First-principles data

formula	symmetry	case	functional	remark	result
MgAlGaSnAs4	I-4, No. 82	at 1 GPa	HSE	-	cell parameter a 5.825 angstrom; c lattice constant 11.69 angstrom; calculated density 4.517 g cm⁻³; avg. NN distance rNN 2.497 angstrom; shortest Sn nearest-neighbour distance 2.595 angstrom; maximum first-shell bond length around tin 2.595 angstrom
Fr5CuO2Po	P4/mmm	+0.5% uniaxial strain along [110]	r²SCAN	without LO-TO splitting	highest Γ-point phonon frequency 601 cm⁻¹